Computed values

At the scalar-relativistic LDA level, an isolated Cd⁰–In⁰ atom pair (lowest electronic state found, relative to the separate atoms) (remark: not checked against measurements) shows an interaction potential at an internuclear distance of 2.4 Å of -0.153 eV, an interaction potential at an internuclear distance of 2.6 Å of -0.536 eV and an interaction potential at an internuclear distance of 2.8 Å of -0.637 eV. At the scalar-relativistic MP2 level, an isolated Sn⁰–Bi⁰ atom pair (lowest electronic state found, relative to the separate atoms) (remark: not checked against measurements; lacks spin-orbit coupling, which matters here) shows an interaction potential at an internuclear distance of 1.2 Å of 150.3 eV, an interaction potential at an internuclear distance of 1.3 Å of 97.15 eV, an interaction potential at an internuclear distance of 1.4 Å of 63.17 eV, an interaction potential at an internuclear distance of 1.5 Å of 41.11 eV, an interaction potential at an internuclear distance of 1.6 Å of 26.54 eV and an interaction potential at an internuclear distance of 1.8 Å of 10.22 eV. At the scalar-relativistic PBE0 level, an isolated pair of neutral Li and Mg atoms (lowest electronic state found, relative to the separate atoms) (remark: not checked against measurements) shows an interaction potential at an internuclear distance of 0.6 Å of 85.60 eV, an interaction potential at an internuclear distance of 0.7 Å of 52.60 eV, an interaction potential at an internuclear distance of 0.8 Å of 33.58 eV, an interaction potential at an internuclear distance of 0.9 Å of 22.45 eV, an interaction potential at an internuclear distance of 1 Å of 15.77 eV and an interaction potential at an internuclear distance of 1.1 Å of 11.60 eV. At the scalar-relativistic CCSD(T) level, an isolated pair of neutral C and La atoms (lowest electronic state found, relative to the separate atoms) (remark: not checked against measurements; less sure, as one determinant describes the pair poorly) shows an interaction potential at an internuclear distance of 0.3 Å of 2557.9 eV and an interaction potential at an internuclear distance of 1.1 Å of 34.27 eV. According to scalar-relativistic PBE0, an isolated Si⁰–Ga⁰ atom pair (lowest electronic state found, relative to the separate atoms) (remark: not checked against measurements) has an interaction potential at an internuclear distance of 1.1 Å of 42.66 eV, an interaction potential at an internuclear distance of 1.2 Å of 28.37 eV, an interaction potential at an internuclear distance of 1.3 Å of 18.74 eV, an interaction potential at an internuclear distance of 1.4 Å of 12.06 eV, an interaction potential at an internuclear distance of 1.5 Å of 7.391 eV and an interaction potential at an internuclear distance of 1.6 Å of 4.153 eV. According to scalar-relativistic Hartree-Fock, an isolated pair of neutral Co and Sr atoms (lowest electronic state found, relative to the separate atoms) (remark: not checked against measurements) has an interaction potential at an internuclear distance of 0.25 Å of 10466.0 eV, an interaction potential at an internuclear distance of 0.3 Å of 6901.4 eV, an interaction potential at an internuclear distance of 0.35 Å of 4569.9 eV, an interaction potential at an internuclear distance of 0.4 Å of 3163.6 eV, an interaction potential at an internuclear distance of 0.45 Å of 2278.5 eV and an interaction potential at an internuclear distance of 0.5 Å of 1665.9 eV. According to scalar-relativistic Hartree-Fock, an isolated pair of neutral Cr and Hf atoms (lowest electronic state found, relative to the separate atoms) (remark: not checked against measurements; lacks spin-orbit coupling, which matters here) has an interaction potential at an internuclear distance of 1.6 Å of 10.64 eV, an interaction potential at an internuclear distance of 1.8 Å of 5.586 eV and an interaction potential at an internuclear distance of 2 Å of 3.236 eV. According to scalar-relativistic ωB97M-V, an isolated Cl⁰–Te⁰ atom pair (lowest electronic state found, relative to the separate atoms) (remark: not checked against measurements) has an interaction potential at an internuclear distance of 2 Å of -1.494 eV and an interaction potential at an internuclear distance of 2.2 Å of -2.651 eV. According to scalar-relativistic CCSD(T), an isolated Al⁰–Cu⁰ atom pair (lowest electronic state found, relative to the separate atoms) (remark: not checked against measurements) has an interaction potential at an internuclear distance of 1.8 Å of -0.513 eV and an interaction potential at an internuclear distance of 2 Å of -1.784 eV. According to scalar-relativistic ωB97M-V, an isolated pair of neutral Cr and Mn atoms (lowest electronic state found, relative to the separate atoms) (remark: not checked against measurements) has an interaction potential at an internuclear distance of 1.1 Å of 28.97 eV, an interaction potential at an internuclear distance of 1.2 Å of 15.99 eV, an interaction potential at an internuclear distance of 1.3 Å of 9.087 eV, an interaction potential at an internuclear distance of 1.4 Å of 5.677 eV, an interaction potential at an internuclear distance of 1.5 Å of 3.977 eV and an interaction potential at an internuclear distance of 1.6 Å of 3.100 eV. According to scalar-relativistic MP2, an isolated V⁰–Ir⁰ atom pair (lowest electronic state found, relative to the separate atoms) (remark: not checked against measurements) has an interaction potential at an internuclear distance of 0.35 Å of 6574.9 eV, an interaction potential at an internuclear distance of 0.4 Å of 4478.2 eV, an interaction potential at an internuclear distance of 0.45 Å of 3132.7 eV, an interaction potential at an internuclear distance of 0.5 Å of 2252.3 eV, an interaction potential at an internuclear distance of 0.6 Å of 1232.8 eV and an interaction potential at an internuclear distance of 0.7 Å of 685.7 eV. At the scalar-relativistic r²SCAN level, an isolated Mn⁰–La⁰ atom pair (lowest electronic state found, relative to the separate atoms) (remark: not checked against measurements; r2SCAN's free La atom has a configuration that isn't the lowest in CCSD(T)) shows an interaction potential at an internuclear distance of 1.6 Å of 4.372 eV, an interaction potential at an internuclear distance of 1.8 Å of -0.120 eV and an interaction potential at an internuclear distance of 2 Å of -1.196 eV.